Computed values

When MgZn$_{5}$SSe$_{5}$ (#8) is calculated with DFT-PBEsol, the heat of formation is -0.7 eV/atom. When Nb3TiC2Ge2 (P3m1) is calculated with DFT-PBEsol, the heat of formation is -0.7 eV/atom. When HfTi$_{3}$Si$_{2}$ (#164) is calculated with DFT-HSE06 (remark: doubtful: it includes the strain energy of another functional's geometry), the heat of formation is -0.6 eV/atom. We ran r2SCAN+D3(BJ) on HfTi$_{3}$C$_{2}$N$_{2}$ (#139) and found that its heat of formation is -1.5 eV/atom. When Mo$_{2}$Ga (#139) is calculated with r2SCAN-L, the heat of formation is -0.1 eV/atom. When HgGa$_{2}$Se$_{2}$ (#166) is calculated with MS2 (remark: doubtful: it includes the strain energy of another functional's geometry), the heat of formation is -0.4 eV/atom. We ran MACE-MPA-0 (machine-learned potential) on Mg6CdZnO8 (P4/mmm) and found that its heat of formation is -2.4 eV/atom. When CaIn$_{2}$Ga$_{2}$ (#164) is calculated with OFR2, the heat of formation is -0.3 eV/atom. When MgAl$_{2}$TiO$_{6}$ (#148) is calculated with vdW-DF-C09 (remark: doubtful: it includes the strain energy of another functional's geometry), the heat of formation is -3.3 eV/atom. We ran MS1 on SrLiZn (#129) (remark: doubtful: it includes the strain energy of another functional's geometry) and found that its heat of formation is -0.1 eV/atom. We ran DFT-r2SCAN on Be$_{4}$ZnSe$_{5}$ (#119) and found that its heat of formation is -0.9 eV/atom. When TiZnB (#164) is calculated with DFT-r2SCAN, the heat of formation is -0.6 eV/atom. We ran r2SCAN+rVV10 on Zn$_{2}$TiGeO$_{6}$ (#146) and found that its heat of formation is -2.2 eV/atom. When Sc$_{3}$GaN (#194) is calculated with DFT (LDA), the heat of formation is -1.2 eV/atom. We ran BEEF-vdW on Ba$_{2}$CdGa$_{2}$O$_{6}$ (#12) and found that its heat of formation is -2.0 eV/atom. When Hf$_{6}$ZrTiRh$_{4}$ (#107) is calculated with DFT-PBEsol, the heat of formation is -0.6 eV/atom. When Sc3SbSe2Te4 (R3m) is calculated with vdW-DF-cx (remark: doubtful: it includes the strain energy of another functional's geometry), the heat of formation is -1.1 eV/atom. When Ga$_{2}$GeSb$_{2}$Te$_{7}$ (#164) is calculated with DFT-r2SCAN (remark: doubtful: it includes the strain energy of another functional's geometry), the heat of formation is -0.1 eV/atom. When NaReCl$_{6}$ (#148) is calculated with PET-OMat-S (machine-learned potential), the heat of formation is -1.1 eV/atom. When HfZr$_{3}$Ge$_{4}$ (#8) is calculated with LAK (remark: doubtful: it includes the strain energy of another functional's geometry), the heat of formation is -0.7 eV/atom. When Pt2Te (P63/mmc) is calculated with SOGGA, the heat of formation is -0.2 eV/atom. When HgTl$_{2}$PbBr$_{4}$ (#12) is calculated with optB88-vdW, the heat of formation is -1.0 eV/atom. We ran DFT-PBEsol on ScCuSi (#194) and found that its heat of formation is -0.7 eV/atom. We ran revTPSS on Ti2HgI2Br2 (C2/m) (remark: doubtful: it includes the strain energy of another functional's geometry) and found that its heat of formation is -0.9 eV/atom. When CoPdNi$_{2}$ (#123) is calculated with RPA@PBEsol (remark: doubtful: it includes the strain energy of another functional's geometry), the heat of formation is 0.0 eV/atom. When CsRb5Au2Br4 (C2/m) is calculated with DFT-r2SCAN, the heat of formation is -1.5 eV/atom. When Pb$_{4}$SnS$_{3}$Te$_{2}$ (#44) is calculated with DFT-r2SCAN, the heat of formation is -0.5 eV/atom. We ran DFT-r2SCAN on Ti$_{3}$Zn$_{2}$In (#123) and found that its heat of formation is -0.2 eV/atom. When BeCdHgSe$_{3}$ (#8) is calculated with rSCAN, the heat of formation is -0.6 eV/atom. We ran PET-OMAD-S (machine-learned potential) on SrAg$_{2}$SiS$_{3}$Se (#1) and found that its heat of formation is -0.9 eV/atom. When Nb$_{3}$N (#167) is calculated with DFT-r2SCAN, the heat of formation is -0.7 eV/atom. When MgZn$_{3}$Ge$_{2}$O$_{8}$ (#8) is calculated with DFT (LDA) (remark: doubtful: it includes the strain energy of another functional's geometry), the heat of formation is -2.0 eV/atom.